At the optB88-vdW level, CaCu4P2 [R-3m] (remark: doubtful: it includes the strain energy of another functional's geometry) shows a formation energy of -0.42 eV/atom. According to DFT-r2SCAN, Li3Ta2NbO9 [Cmmm] has a formation energy of -2.73 eV/atom.